DFT results

Compound, Space group, Method, Remark, Effective mass of electrons [m0]
SnCaKRbO4, "P2/m, No. 10", r²SCAN+D3(BJ), -, 0.35
ZnMgGe2As4, "I-4, No. 82", PBEsol+D3(BJ), -, 0.04
MgCdGe2P4, I-4, r2SCAN, doubtful: two programs disagree under PBEsol, 0.39
HfAg3KSe4, "P-43m, No. 215", r2SCAN, -, 0.29
Ba3Cu2Cd2As4, P-3m1, MVS, -, 0.54
Ag5BrI4, "I4/mmm, No. 139", mBEEF, doubtful, 0.33
Ba4PI2Br3, Cm, PBEsol, -, 0.53
In2Li2TeSe3, "C2, No. 5", SCAN+rVV10, -, 0.23
La4O4BrClI2, "I4mm, No. 107", HISS+SOC, -, 0.57
Zn3HgMg2Te6, "P3m1, No. 156", r²SCAN+rVV10, -, 0.10
TlPtHfLi, "F-43m, No. 216", WC, -, 1.22
NaScRuH6, F-43m, PBEsol, -, 0.75